Computed values

When the gas-phase reaction WBr2 → WBr + Br is calculated with ωB97M(2)//PBE0-D3(BJ) (remark: a ground state's spin is unsure), the bond dissociation enthalpy at 298 K is 383.7 kJ/mol.
We ran ωB97M-V//ωB97X-D3(BJ) on the gas-phase dissociative electron attachment e⁻ + TaO(OH) → TaO + OH⁻ (remark: not checked against measurements; spin-contaminated) and found that its thermochemical threshold energy at 0 K is 3.29 eV.
When the recoil ejection of Cl from the surface of initially bare Si(100), with buckled dimers (p(2×2)), then modified (added HCl: 0.8 per nm²) (kick along the outward normal to the Cl atom, which has 1 Cl-Si bond to the surface and is outermost, 1.18 nm² cell at 0 K, one trajectory after a recoil of 5.064 eV) is calculated with r2SCAN molecular dynamics, the rise of the Cl (at 10.14 fs) is 0.51 Å, the rise of the Cl (at 22.36 fs) is 1.04 Å, the rise of the Cl (at 35.56 fs) is 1.52 Å, the rise of the Cl (at 53.16 fs) is 2.02 Å and the rise of the Cl (at 75.16 fs) is 2.52 Å.
When the reaction cyclo[CH2CH2CH2CHCHCH]* → chd* + H* on Si-terminated Mo3Si(110) (chd: 1,3-cyclohexadiene) is calculated with optB88-vdW//rev-vdW-DF2 (remark: the same calculation in rev-vdW-DF2 missed its lab check), the activation barrier from the adsorbed reactant is 1.20 eV.
We ran HSE06-D3(BJ)//r2SCAN+rVV10 on the reaction O-[C3H9Si]* + Zr(NMe2)4 → O-Zr(NMe2)3* + [C3H9Si]NMe2 (Zr(NMe2)4 = tetrakis(dimethylamido)zirconium) at a full inhibitor layer of (dimethylamino)trimethylsilane (bound by SiMe3(NMe2) + H* → SiC3H9* + C2H7N; 3.0 per nm²) on m-ZrO2(-111) hydroxylated with 4.5 bridging OH nm⁻² (1.33 nm² cell) (remark: not checked against measurements; a higher saddle may lie on the way; from a constrained structure, not a true saddle) and found that its transition-state energy (relative to the separated reactants) is 2.77 eV and its activation barrier (from the adsorbed state) is 3.57 eV.
We ran hybrid DFT (HSE06) on the H_i-B_Si associate in beta-silicon nitride (charge -1, spin 1/2, about C1 symmetry, nucleus: N with 3 Si at 1.73 to 1.74 Å, 2.5 Å from the atom with the most spin) (remark: this charge is never the stable one) and found that its net p spin on the atom (in its PAW sphere) is 0.025 electrons.
When Y,Ce-codoped m-HfO2 (P21/c), 12.5% Y and 6.25% Ce per cation site, compensating V_O on 3.12% of O sites (stress-free, one quasi-random Hf26Y4Ce2O62 cell) is calculated with DFT (LDA) (remark: not checked against measurements; the polar phase is strongly distorted), the energy relative to the polar Pca21 phase is 10.9 meV per formula unit.
We ran RPBE on the (43-71) twin boundary of hexagonal close-packed Ru (remark: the same calculation in r2SCAN missed its lab check) and found that its grain boundary energy is 1.657 J/m².
We ran hybrid DFT (HSE06) on W_Hf in monoclinic hafnium oxide (charge +2) and found that its on-site force constant of W (softest direction) is 38.1 eV/Å², its on-site force constant of W (intermediate direction) is 39.9 eV/Å² and its on-site force constant of W (stiffest direction) is 41.8 eV/Å².
We ran PBEsol ΔSCF on r2SCAN geometries on the mean line of the regular N atoms inside the electrode in a stack of monoclinic HfO2(001) between TiN(111) electrodes (remark: one small model of the interface) and found that its core-level N 1s binding energy (from the Fermi level, calibrated to one measured line) is 397.33 eV.
When the V_O-Al_Si associate in alpha-quartz silica (charge 0, spin 1/2, about C1 symmetry, nucleus: Si with 3 O at 1.60 to 1.61 Å, with the most spin) is calculated with PBEsol on HSE06 geometries (remark: this charge is never the stable one), the net spin on the atom (in its Voronoi cell) is 0.526 electrons.
We ran optB88-vdW//rev-vdW-DF2 on the reaction TiCpNCl3* → TiCpNCl2* + Cl* on N/Ti-terminated TiN(100) (remark: the same calculation in rev-vdW-DF2 missed its lab check) and found that its activation barrier from the adsorbed reactant is 0.44 eV.
When the reaction of Si(OH)2F-H with F⁻ in water that breaks the Si–H bond (3 further explicit waters, etchant at 1 mol/L, associative path) is calculated with ωB97M-V/SMD//B3LYP-D4 (remark: this method missed its lab check), the electronic energy of the product complex relative to the separated reactants is -138.5 kJ/mol.
We ran ωB97X-D3(BJ) on gaseous HfCp2Br2⁻ (doublet, anion of: dibromobis(cyclopentadienyl)hafnium) and found that its zero-point energy is 4.638 eV.
When an In atom (neighbours O at 2.13, 2.16, 2.17, 2.19 and 2.34 Å; H at 1.89 Å; nearest metal Ga at 3.24 Å; 1.89 Å from the defect) at interstitial H (charge -1; as H on metal; nearest metals In at 1.9 Å, In at 2.0 Å, Ga at 2.8 Å, Ga at 3.2 Å and In at 3.4 Å) in a-In-Ga-O (cation ratio In:Ga = 3:1) is calculated with HSE06 on r2SCAN geometries (remark: such values missed their lab check, which had only other elements; a learned potential made the glass; usually not the lowest form at this charge), the quadrupole coupling C_Q of ¹¹⁵In is 165 MHz and the field-gradient asymmetry η is 0.49.
We ran r2SCAN+rVV10//rev-vdW-DF2 on the reaction SiH3OC(CF3)(CHC(CF3)(O))* → hfac* + SiH3* on Ir(211) (hfac: hexafluoroacetylacetonate) (remark: the same calculation in rev-vdW-DF2 missed its lab check; it probably has a faster way to split; only an estimate, as no saddle converged; a reactant or product has no intact minimum; further bonds break past the saddle) and found that its activation barrier from the adsorbed reactant is 0.27 eV and its energy of the transition state relative to the gas-phase reactant is -3.02 eV.
When a C atom (bonded to 3 H and Al; one of 2 alike) of intact adsorbed AlHMe2 on hydroxylated α-Al2O3(0001), with 15.3 bridging OH per nm² (coverage 0.73 per nm²) is calculated with PBEsol ΔSCF on r2SCAN+rVV10 geometries (remark: its lab check passed, but had no case like this), the core-level C 1s binding energy (from the vacuum level of the adsorbate-free surface, calibrated to one measured line) is 287.71 eV.
When ZnO (wurtzite), Ca content 25% of cation sites (stress-free, one quasi-random Zn36Ca12O48 cell) is calculated with hybrid DFT (HSE06) (remark: not checked against measurements), the longitudinal sound speed along c at open circuit is 5.96 km/s.
We ran DFT (r2SCAN) on a Zn atom (bonded to 4 O and 1 H; to 4 O without the defect; 2.16 Å from the defect) at an O vacancy holding one H (charge -1; as H on metal; the missing O was bonded to 2 In, 1 Ga and 1 Zn; nearest metals Zn at 1.7 Å, Ga at 1.7 Å, In at 2.0 Å, In at 2.3 Å and Zn at 3.2 Å) in InGaZnO4 (amorphous, quench rate = 3 K/ps) (remark: not checked against measurements; a learned potential made the glass; it may ionize in a larger cell; metals trap two of the electrons, and in HSE06 such forms are almost never as stable as charge +1; without the cell's charged background, about 0.2 eV higher per unit of positive charge; with the core hole its sign may differ) and found that its initial-state Zn 1s binding-energy shift (relative to its element's mean in the defect-free film) is -0.32 eV and its initial-state Zn 1s binding-energy shift (relative to the same atom without the defect) is -0.13 eV.
When a Ga atom (neighbours O at 1.88, 1.91, 1.95, 1.95 and 2.06 Å; nearest metal Ga at 2.87 Å; 3.17 Å from the defect) at interstitial H (charge 0; as unbonded H; nearest metals Ga at 2.6 Å, Ga at 2.9 Å, Ga at 2.9 Å, Ga at 2.9 Å and Ga at 3.0 Å) in Ga2O3 in the amorphous phase is calculated with DFT (r2SCAN) (remark: a learned potential made the glass; the structure isn't a minimum in HSE06; this method's Ga and In couplings were 30 to 70% too small in two measured radicals; the isotropic part lacks core polarization; this form is never the stable one in HSE06), the isotropic ⁶⁹Ga hyperfine coupling is -10.1 MHz, the principal ⁶⁹Ga hyperfine value (smallest in size) is -9.5 MHz, the principal ⁶⁹Ga hyperfine value (middle in size) is -10.4 MHz and the principal ⁶⁹Ga hyperfine value (largest in size) is -10.5 MHz.
We ran r2SCAN ΔSCF on an O atom (bonded to 4 Hf at 2.10 to 2.22 Å; 3.2 Å from the defect's centre; 4.3 Å into the monoclinic HfO2(010) from the electrode's outer plane) at interstitial O (1.5 Å into the monoclinic HfO2(010) from the electrode's outer plane) in a stack of metal-insulator-metal stack (monoclinic HfO2(010), W(110) electrodes, O excess of 5.6 atoms/nm²) (remark: atoms' shifts narrowly missed their lab check; one small model of the interface) and found that its core-level O 1s binding-energy shift (relative to the same atom without the defect) is 0.11 eV.
We ran ωB97M-V//PBE0-D3(BJ) on the gas-phase reaction YCp3 + HF → YCp2F + CpH (remark: not checked against measurements; the reactants first form a complex; the barrier from the reactants' complex may be much higher) and found that its activation enthalpy at 298 K (one step, from separated reactants) is -26.1 kJ/mol, its Gibbs energy of activation at 298 K and 1 bar (one step, from separated reactants) is 11 kJ/mol, its Gibbs energy of activation at 500 K and 1 bar (one step, from separated reactants) is 38 kJ/mol and its Gibbs energy of activation at 700 K and 1 bar (one step, from separated reactants) is 66 kJ/mol.
When the reaction Ru(PF3)2* → Ru(PF3)* + PF3* on Ru/Si-terminated CsCl-type RuSi(110) is calculated with harmonic transition-state theory on RPBE//rev-vdW-DF2 (remark: an earlier saddle may be higher), the log10 of the forward rate constant in s⁻¹ (200 °C) is -0.6, the log10 of the forward rate constant in s⁻¹ (300 °C) is 1.8, the log10 of the forward rate constant in s⁻¹ (400 °C) is 3.4 and the log10 of the backward rate constant in s⁻¹ (300 °C, per site at unit coverages) is 3.8.
When solid Hf(C5H5)2(CH6B)2 (CH6B has SMILES [BH3-]C) (molecular crystal, space group Pna21, 4 formula units per primitive cell, hypothetical packing copied from the Zr analogue) is calculated with r2SCAN+rVV10//rev-vdW-DF2 (remark: the same calculation in rev-vdW-DF2 missed its lab check on differences between like compounds), the static sublimation energy (no vibrations) is 120.6 kJ/mol and the sublimation enthalpy at 298 K (estimated as the static energy minus 2RT) is 115.6 kJ/mol.
When the gas-phase reaction TiH(NEtMe)3 → Ti(NEtMe)2 + HNEtMe is calculated with transition-state theory on CCSD(T)//PBE0-D3(BJ) (remark: not checked against measurements; the saddle lies below the separated products; the products need a change of spin), the log10 of the high-pressure rate constant in s⁻¹ (200 °C) is -9.1, the log10 of the high-pressure rate constant in s⁻¹ (300 °C) is -4.8 and the log10 of the high-pressure rate constant in s⁻¹ (400 °C) is -2.1.
We ran rev-vdW-DF2 on the reaction P2* → 2 P* on Si-terminated C54-TiSi2(111) and found that its P-P distance in the transition state (breaking bond) is 3.36 Å, its magnitude of the transition state's imaginary frequency (rigid slab) is 57 cm-1, its net Bader charge on the adsorbate in the transition state is -2.11 e and its zero-point correction to the forward barrier is 0.00 eV.
We ran rev-vdW-DF2 on the reaction Rh(Me-amd)(CO)2* → Rh(CO)2* + Me-amd* on Rh(111) (Me-amd: N,N'-dimethylacetamidinate) (remark: this method puts whole depositions too far uphill) and found that its reaction energy (each species adsorbed separately) is -0.10 eV.
When the gas-phase reaction CH3CH(CH3)NC(CH3)NC(CH3)CH3 → CH3C(CH3)NC(CH3)NH + CH3CHCH2 is calculated with r2SCAN-D4//PBE0-D3(BJ) (remark: the same calculation in ωB97M-V missed its lab check on main-group barriers), the activation enthalpy at 298 K (one step) is 245.1 kJ/mol.
We ran optB88-vdW//rev-vdW-DF2 on BBB adsorbed on the Al/Ni termination of NiAl(110) (remark: the same calculation in rev-vdW-DF2 missed its lab check) and found that its formation energy (against BH3(g) and H2(g)) is -0.88 eV.
When the reaction O-H* + Ru(EtCp)2 → O-Ru(EtCp)* + EtCpH (Ru(EtCp)2 = bis(ethylcyclopentadienyl)ruthenium) at a full inhibitor layer of (dimethylamino)trimethylsilane (bound by SiMe3(NMe2) + H* → SiC3H9* + C2H7N; 2.5 per nm²), less one molecule per cell, on model ruthenium native oxide, disordered RuO2 on Ru(0001), OH density 3.8 per nm² (1.57 nm² cell) is calculated with r2SCAN+rVV10 (remark: an unconfirmed saddle; its electronic state is in doubt; one patch of a glass that a learned potential made), the reacting H-C distance at the transition state is 1.31 Å, the reacting Ru-O distance at the transition state is 2.01 Å, the reacting O-H distance at the transition state is 1.28 Å, the reacting Ru-C distance at the transition state (shortest of 5) is 2.19 Å and the reacting Ru-C distance at the transition state (longest of 5) is 3.04 Å.
We ran HSE06 on r2SCAN+rVV10 geometries on polar Pca2₁ ZrO2 containing Ba on 3.12% of cation sites together with compensating O-site vacancies on 1.56% of O sites ((001) film at +1% biaxial strain, one quasi-random Zr31BaO63 cell, lowest unconstrained path found for polarization reversal in 32 formula units) and found that its calculated band gap (at the transition state) is 5.14 eV.
When diffusion of the Ni self-interstitial along the coincidence interface of Si-terminated NiSi2(111) with Si-terminated 3C-SiC(111) (matched at 9:13 surface cells, rotated by 13.9°, SiC strained by 2.9% and 2.9%) is calculated with DFT (PBEsol) (remark: the same calculation in r2SCAN missed its lab check; an idealized interface; the defect's lowest form includes an antisite, and might come apart), the segregation energy from the same defect in bulk NiSi2 (negative if bound) is -1.49 eV.